{"formula": "ThB6", "sg": "Pm-3m", "xc": "r2SCAN + SOC", "remark": "The undoped crystal's own electrons and holes change the coefficient by 10 μV/K or more up to 10²¹ per cm³ at 300 K, up to 10²¹ at 600 K and up to 10²¹ at 900 K, and the second set's often at heavier doping and lower temperature too. Those values, of which some even have their sign reversed, hang on the overlap, and on giving electrons and holes the same relaxation time. r2SCAN can close a real gap", "intrinsic charge-carrier density (ni, 300 K) [cm^-3]": 6.2e+21, "intrinsic charge-carrier density (ni, 600 K) [cm^-3]": 6.2e+21, "intrinsic charge-carrier density (ni, 900 K) [cm^-3]": 6.3e+21}
{"formula": "AgInTeSe", "sg": "I212121", "xc": "r2SCAN + SOC", "remark": "The undoped crystal's own electrons and holes change the coefficient by 10 μV/K or more up to 10¹⁸ per cm³ at 600 K and up to 10¹⁹ at 900 K, and the second set's often at heavier doping and lower temperature too. Those values, of which some even have their sign reversed, hang on the gap, and on giving electrons and holes the same relaxation time. r2SCAN usually makes a gap too narrow. HSE06 gives these bands a gap of 0.81 eV", "intrinsic charge-carrier density (ni, 300 K) [cm^-3]": 1.7e+15, "intrinsic charge-carrier density (ni, 600 K) [cm^-3]": 2.3e+17, "intrinsic charge-carrier density (ni, 900 K) [cm^-3]": 1.7e+18}